[r²SCAN] VNiRhZn [P4mm]: reflection dip wavelength λ_dip = 450 nm, reflectance at the dip = 50 %